rev-vdW-DF2 run on surface reaction Hf(HCl)NCl2_ads → HfNCl2_ads + HCl_ads at the Hf/N-terminated (100) surface of HfN (remark: freeing the products takes more than this barrier; a reactant or product has no intact minimum) finished: d(Hf–Cl) at the transition state for the bond being cleaved = 3.83 Å, transition-state imaginary-mode wavenumber with immobile slab atoms, sign dropped = 46 1/cm, net QTAIM charge on the adsorbate in the transition state = -0.98 e, change in forward activation energy on including zero-point energy = 0.00 eV